Simulation summary

Task: estimate the rVV10 result for NbSe5Te3W3 (P3m1).
Answer: density of states within about 0.4 eV of the Fermi energy 0.283 states/eV per atom

Q: What does LDA give for Au4In3Sb (Fmmm)?
A: The density of states within about 0.4 eV of the Fermi energy is 0.397 states/eV per atom.

Q: What does HSE06 give for Ru2VO6 (P42/mnm) (on the lattice of Ta2VO6)?
A: The density of states within about 0.4 eV of the Fermi energy is 0.384 states/eV per atom.

Task: estimate the HSE06 result for SnHg2Zn3Se6 (C2).
Answer: density of states within about 0.4 eV of the Fermi energy 0.119 states/eV per atom

Q: What does BEEF-vdW give for FeMoSe4 (P2/c)?
A: The density of states within about 0.4 eV of the Fermi energy is 0.666 states/eV per atom.

Q: What does HISS give for NbRu2Ta3 (Pm)?
A: The density of states within about 0.4 eV of the Fermi energy is 0.513 states/eV per atom.

Task: estimate the LDA result for HfVSn2S8 (P3m1) (spins ferromagnetic).
Answer: density of states within about 0.4 eV of the Fermi energy 0.276 states/eV per atom, spin polarization near EF 73.52 % and maximum site-projected spin moment 1.136 μB

Task: estimate the r2SCAN result for CaV2Se4 (Pnma) (remark: doubtful: the average over energy may be far from the value at the Fermi level itself, and can even change the other way).
Answer: density of states within about 0.4 eV of the Fermi energy 0.497 states/eV per atom